First-principles data

TaCN3 (space group Cmc2_1, No. 36) by r2SCAN+rVV10 → E_form -0.49 eV atom⁻¹
Pd5Ge (space group C2/m, No. 12) by r²SCAN → E_form -0.31 eV atom⁻¹
La2PdS5 (space group I4/mmm, No. 139) by r2SCAN+rVV10 → E_form -1.43 eV atom⁻¹
KLaNiN2 (space group Pnma) by r²SCAN → E_form -0.68 eV atom⁻¹